Calculated properties

Q: What does PBEsol on HSE06 geometries give for Os on Zr's site in monoclinic ZrO2 (P21/c) (charge -1, spin 1/2, about C1 symmetry, nucleus: Os with 6 O at 2.01 to 2.21 Å, part of the defect and with the most spin) (remark: transition-metal guests' couplings missed their lab check; much of the isotropic part may be the PAW potential's error; the PAW potential made test molecules' isotropic parts too large; the orbital term is left out, and may be large; the isotropic part lacks core polarization)?
A: The ¹⁸⁹Os HFC constant a_iso is -109 MHz.

Q: What does PBEsol on HSE06 geometries give for Os on Hf's site in monoclinic HfO2 (P21/c) (charge +1, spin 3/2, about C1 symmetry, nucleus: Os with 6 O at 1.89 to 2.05 Å, part of the defect and with the most spin) (remark: transition-metal guests' couplings missed their lab check; much of the isotropic part may be the PAW potential's error; the PAW potential made test molecules' isotropic parts too large; the orbital term is left out, and may be large; the isotropic part lacks core polarization)?
A: The ¹⁸⁹Os HFC constant a_iso is -180 MHz.